{"formula": "Pt5P2", "sg": "C2/c", "case": "r2SCAN structure, axes b < c < a", "xc": "HSE06", "ρλ product (constant mean free path, from the direction-averaged conductivity) [×10⁻¹⁶ Ω m²]": 18.9}